Simulation summary

formula  symmetry  system  theory  remark  result
the reaction SiH4* → SiH3* + H* on Ni/Si-terminated NiSi(010) (axes b < a < c)  -  -  harmonic transition-state theory on RPBE//rev-vdW-DF2  -  log10(k_f/s⁻¹) at 200 °C 11.8; log10(k_f/s⁻¹) at 300 °C 12.0; log10(k_f/s⁻¹) at 400 °C 12.2; log10 γ at 300 °C, γ = reaction probability per gas-surface collision -2.2
In-Ga-Zn oxide (amorphous, 1:2:1 metal atomic ratio)  -  O atom (bonded to 3 Ga at 1.86 to 1.94 Å), defect-free, melt-quenched sample 1  LAK on r2SCAN geometries  such values missed their lab check; a learned potential made the glass  ¹⁷O quadrupole coupling constant (C_Q) 4.65 MHz
Be-doped wurtzite ZnO with Be on 8.33% of cation sites  -  (0001)-oriented film at 0% biaxial strain, single Zn44Be4O48 special quasirandom structure  r2SCAN+rVV10  this method missed its lab check  optical dielectric constant normal to the c-axis 4.18; ε_∞,∥ 4.25
GaAs  #216  ordered alloy formed by replacing 1 out of every 8 As atoms with P, F-43m Ga8As7P cell, zero net charge, [111] tensile loading, transverse and shear stresses relaxed  r²SCAN  on a coarse k-mesh that may miss the band edges  band gap at the r2SCAN peak stress (highest occupied to lowest unoccupied level, zero if the solute adds carriers) 0.00 eV
Sn in place of one Pd atom 3.9 Å below the Pd(100) surface  -  -  BEEF-vdW on rescaled rev-vdW-DF2 geometries  the same calculation in rev-vdW-DF2 missed its lab check on pure metals  E_sub (Sn replacing Pd, solid α-Sn and solid Pd references) -2.25 eV
EtI adsorbed on Mo(110), with half a layer of O in threefold hollows (2×1)  -  coverage 0.89 per nm², intact  r2SCAN+rVV10  not checked against measurements  ΔE_ads (negative means binding) -0.99 eV
polar orthorhombic (Pca21) Hf0.5Zr0.5O2 with Ce on 6.25% of the cation sites  -  (001)-oriented film at -2% biaxial strain, single Hf15Zr15Ce2O64 special quasirandom structure  PBEsol  not checked against measurements  lattice parameter a 5.155 Å; b 4.960 Å; cell length c 5.157 Å
reaction Al(CH3CH(CH2)CH3)2(CH2CHCH2)* → Al(CH3CH(CH2)CH3)2* + CH2CHCH2* on Al/Co-terminated CoAl(110)  -  -  rev-vdW-DF2  this method missed its lab check; a bond is so stretched that an adsorbate may be little more than its pieces; the program warned about an electronic state; no saddle, as the path falls straight to the products  barrier along the proposed path, relative to the adsorbed reactant 0.07 eV
a-Ta2O5 with an OH site density of 4.7 sites/nm²  -  reaction O-H* + MoO2Cl2 → O-MoO2Cl* + HCl at a full inhibitor layer of bis(dimethylamino)dimethylsilane (bound by SiMe2(NMe2)2 + H* → SiC4H12N* + C2H7N; 3.1 per nm²), 1.27 nm² supercell  HSE06-D3(BJ)//r2SCAN+rVV10  not checked against measurements; an unconfirmed saddle; one patch of a glass that a learned potential made; the slab has a lower form  transition-state energy relative to the separated reactants 0.43 eV; activation energy E_a referenced to the adsorbed state 1.35 eV; ΔE_TS, inhibited minus uninhibited surface, each at its best site 1.81 eV
rutile TiO2 with 2 B for Ti and 1 O vacancy in 12 formula units  -  lowest arrangement found, stress-free, space group P1  LDA  not checked against measurements; the rutile cell is partly reconstructed; the rutile cell can't hold a distortion that may lower it  calculated band gap 2.11 eV
RhCp(CO)2 adsorbed on Rh(111) precovered with 12.7 H per nm²  -  surface cell area 1.57 nm²  RPBE//rev-vdW-DF2  the same calculation in rev-vdW-DF2 missed its lab check on clean surfaces; it may split as it lands  change in E_ads with respect to the pristine surface (positive = less strongly bound) 0.71 eV
pristine W(110)  -  reaction Mo(CO)6 → Mo(CO)5* + CO* at a full inhibitor layer of butyltrihydroxysilane (bound by Si(nBu)(OH)3 → SiC4H11O3* + ½ H2; 5.4 per nm²), at a gas pressure of 10 Pa, in a 1.48 nm² simulation cell  transition-state theory on optB88-vdW//r2SCAN+rVV10  not checked against measurements; a structure isn't fully relaxed; from a constrained structure, not a true saddle; the final products' energy is unknown; the inhibitors move aside, over an unknown barrier; with estimated vibrations  log10(net TOF / s⁻¹) at 150 °C, without competing reactions -98.8; log10(net TOF / s⁻¹) at 250 °C, without competing reactions -80.4; log10(net TOF / s⁻¹) at 350 °C, without competing reactions -67.9
elementary step CHCHCHCC* + * → CHCHCC* + CH* on Al-terminated Al3Ta(110)  -  -  harmonic transition-state theory on rev-vdW-DF2  this method missed its lab check on barriers  log10(k_f/s⁻¹) at 200 °C -4.3; log10(k_f/s⁻¹) at 300 °C -1.3; log10(k_f/s⁻¹) at 400 °C 0.8; log10 of the reverse reaction rate per site in s⁻¹ at unit coverages and 300 °C 1.8
amorphous SiO2 surface bearing 1.4 free OH groups per square nanometer  -  etch step (*O)3SiF + H2O(g) → (*O)2SiF(OH) + *OH (H2O breaking the Si-O back bond), attack on the 1.66 Å bond of the Si with pre-reaction bonds to F (1.58 Å) and O (1.62, 1.64, 1.66 Å), in a cell of 1.45 nm²  HSE06-D3(BJ)//r2SCAN+rVV10  not checked against measurements; one patch of a glass that a learned potential made; one site of one small amorphous model; the surface is metastable, as it has a lower form  E_ads of the reactant (negative if bound) -0.68 eV; product energy minus the sum of the isolated reactant energies -1.73 eV; relative energy of the product at the best site found (separated reactants as zero) -1.76 eV
In-Ga-Zn oxide (amorphous, 3:1:1 metal atomic ratio)  -  O atom (bonded to 3 In and 1 Zn; 3.14 Å from the defect) at an O vacancy (charge 0; the missing O was bonded to 2 In and 2 Zn; nearest metals In at 1.8 Å, Zn at 2.0 Å, Zn at 2.1 Å, In at 2.4 Å and Zn at 3.2 Å)  LAK on r2SCAN geometries  such values missed their lab check; a learned potential made the glass  ¹⁷O quadrupole coupling constant (C_Q) 2.83 MHz
HfSiO4  #141  P(Si), charge -2, spin 1/2, about C1 symmetry, nucleus: O with 1 P at 1.68 Å and 2 Hf at 2.09 to 2.19 Å, 1.68 Å from the atom with the most spin  DD-PBE0 on HSE06 geometries  this charge is never the stable one  isotropic ¹⁷O HFCC -60.1 MHz; electron–nuclear dipolar coupling constant T for ¹⁷O (A∥ = A_iso + 2T) -17.8 MHz; C_Q(¹⁷O) -3.11 MHz; local spin population from Voronoi analysis 0.113 electrons
F in place of one Si atom 0.6 Å below the Si-terminated hexagonal MoSi2(10-11) surface  -  relaxed F position: off-site  rev-vdW-DF2  metastable, as a structure with a displaced host atom lies over 1 eV lower  height of the fluorine atom over the uppermost atoms of the pristine surface -0.08 Å; deviation of the fluorine atom from the regular lattice position 1.47 Å; minimum F–Mo interatomic distance 2.11 Å; Bader net atomic charge Q(F) -0.70 e; largest host-lattice atomic displacement u_max 0.20 Å
InGaZnO4 (amorphous, low density, 5.53 g/cm³)  -  Zn atom (bonded to 4 O at 1.91 to 2.09 Å), defect-free, melt-quenched sample 2  HSE06 on r2SCAN geometries  such values missed their lab check; a learned potential made the glass  nuclear quadrupole coupling constant C_Q of ⁶⁷Zn 24.4 MHz
vitreous Hf2Si2O5N2  -  reaction Hf-O + HF → Hf-F + H-O of one molecule with one Hf-O bond, at one 1.89 Å bond picked as typical, with the attacked Hf bonded to 3 O and 2 N, and the leaving O to 1 Si and 1 Hf at an angle of 157° to the bond  r2SCAN on r2SCAN+rVV10 geometries  not checked against measurements; a learned potential made the glass; the search is unsure in glasses with a metal  pre-reaction complex (PRC) formation energy from the free gas molecule and the empty glass host -0.43 eV
C  Fd-3m  interstitial Mg, charge +2, no free-carrier scattering, 1e20 defects/cm³  PBEsol (partly with r2SCAN force constants) + T-matrix and Boltzmann transport  the same calculation in r2SCAN missed its lab check on dopants that give free carriers; from a small supercell, whose images affect the defect strongly  reduction in lattice thermal conductivity at 300 K 75 %; thermal resistivity increment ΔW (300 K) 1.3 m K/kW
the gas-phase dissociation InCl2(AsH3)⁺ → InCl(AsH3) + Cl⁺  -  -  ωB97M-V//ωB97X-D3(BJ)  not checked against measurements  ΔE_diss(0 K) 8.04 eV
rock-salt TiC  -  vacancy-mediated N diffusion on the C sublattice, path: the lowest for long-range travel  RPBE  not checked against measurements  barrier height for migration 3.45 eV
Si(100)-(2×1), with one H on each dimer atom  -  reaction Si-H* + PH3 → Si-PH2* + H2, 1.18 nm² cell, gas at 10 Pa  transition-state theory on ωB97M-V//r2SCAN+rVV10  r2SCAN+rVV10 missed its lab check on sticking probabilities; with estimated vibrations  log10(net TOF / s⁻¹) at 150 °C, without competing reactions -26.2; log10(net TOF / s⁻¹) at 250 °C, without competing reactions -20.9; log10(net TOF / s⁻¹) at 350 °C, without competing reactions -17.3; log10(net TOF / s⁻¹) at 450 °C, without competing reactions -14.7
CoSi  P213  randomly placed C atoms on Si sites, 12.0 per 100 lattice sites, or 24% of the Si sites  LDA on PBEsol geometries  many defects may have changed form on relaxing; not fully relaxed  g(E_F), electronic density of states per atom at the Fermi level 0.30 states/(eV atom)